compound & symmetry & theory & remark & magnetic moment [μB per atom] \\
\hline
tetragonal La$_{4}$CuTi$_{2}$O$_{11}$ & P4/mmm & DFT-HSE06 & - & 0.00 \\
monoclinic Na$_{2}$OsNbO$_{6}$ & P2$_{1}$/c & DFT-HSE06 & - & 0.00 \\
hexagonal Y$_{5}$C & P6$_{3}$/mmc & DFT-r2SCAN & the magnetic order is undecided & 0.08 \\
triclinic Ti$_{3}$WN$_{6}$ & P$\bar{1}$ & DFT-r2SCAN & - & 0.00 \\